First-principles data

Crystal & Symmetry & Theory & Result \\
\hline
Sr2Sc2Bi2P & I4/mmm & r²SCAN+rVV10 & ε$_2$ at 3 eV excluding the intraband (Drude) term 12; ε$_2$ at 5 eV excluding the intraband (Drude) term 6.4 \\
Sr$_2$Pd$_2$Ag & C2/c & r²SCAN & ε$_2$ at 3 eV excluding the intraband (Drude) term 7.7; ε$_2$ at 5 eV excluding the intraband (Drude) term 4.1 \\
Sc$_3$Rh$_2$Au & P4/mmm & r²SCAN & ε$_2$ at 3 eV excluding the intraband (Drude) term 6.6; ε$_2$ at 5 eV excluding the intraband (Drude) term 11 \\
CaIr$_2$Al$_4$ & Pnma & r²SCAN & ε$_2$ at 3 eV excluding the intraband (Drude) term 8.7; ε$_2$ at 5 eV excluding the intraband (Drude) term 5.5 \\
ordered Ta$_{1.5}$Nb$_{0.5}$Se & P4mm & r²SCAN+rVV10 & ε$_2$ at 0.5 eV excluding the intraband (Drude) term 62; ε$_2$ at 0.75 eV excluding the intraband (Drude) term 33; ε$_2$ at 1 eV excluding the intraband (Drude) term 34; ε$_2$ at 1.25 eV excluding the intraband (Drude) term 46; ε$_2$ at 1.5 eV excluding the intraband (Drude) term 27; ε$_2$ at 2 eV excluding the intraband (Drude) term 15 \\
La4P3Cl & Cmmm & r²SCAN+rVV10 & ε$_2$ at 0.5 eV excluding the intraband (Drude) term 19; ε$_2$ at 0.75 eV excluding the intraband (Drude) term 8.7; ε$_2$ at 1 eV excluding the intraband (Drude) term 3.1; ε$_2$ at 1.25 eV excluding the intraband (Drude) term 1.4; ε$_2$ at 1.5 eV excluding the intraband (Drude) term 1.3; ε$_2$ at 2 eV excluding the intraband (Drude) term 3.1 \\
Y$_3$Rh$_8$Bi & R3m & r²SCAN & ε$_2$ at 0.5 eV excluding the intraband (Drude) term 108; ε$_2$ at 0.75 eV excluding the intraband (Drude) term 81; ε$_2$ at 1 eV excluding the intraband (Drude) term 55; ε$_2$ at 1.25 eV excluding the intraband (Drude) term 56; ε$_2$ at 1.5 eV excluding the intraband (Drude) term 49; ε$_2$ at 2 eV excluding the intraband (Drude) term 24 \\
Y2Cu4AlGe3 & P-4m2 & r²SCAN & ε$_2$ at 0.5 eV excluding the intraband (Drude) term 68; ε$_2$ at 0.75 eV excluding the intraband (Drude) term 34; ε$_2$ at 1 eV excluding the intraband (Drude) term 25; ε$_2$ at 1.25 eV excluding the intraband (Drude) term 16; ε$_2$ at 1.5 eV excluding the intraband (Drude) term 15; ε$_2$ at 2 eV excluding the intraband (Drude) term 17 \\
Ta4NbRu & P4/mmm & r²SCAN & ε$_2$ at 3 eV excluding the intraband (Drude) term 18; ε$_2$ at 5 eV excluding the intraband (Drude) term 16 \\
TiPd$_2$Ag & P4/mmm & r²SCAN & ε$_2$ at 3 eV excluding the intraband (Drude) term 29; ε$_2$ at 5 eV excluding the intraband (Drude) term 6.1 \\
VW3Cr4 & P4/mmm & r²SCAN & ε$_2$ at 3 eV excluding the intraband (Drude) term 26; ε$_2$ at 5 eV excluding the intraband (Drude) term 19 \\
SrAg$_6$Si$_2$ & P4/mmm & r²SCAN & ε$_2$ at 0.5 eV excluding the intraband (Drude) term 27; ε$_2$ at 0.75 eV excluding the intraband (Drude) term 27; ε$_2$ at 1 eV excluding the intraband (Drude) term 30; ε$_2$ at 1.25 eV excluding the intraband (Drude) term 26; ε$_2$ at 1.5 eV excluding the intraband (Drude) term 21; ε$_2$ at 2 eV excluding the intraband (Drude) term 15 \\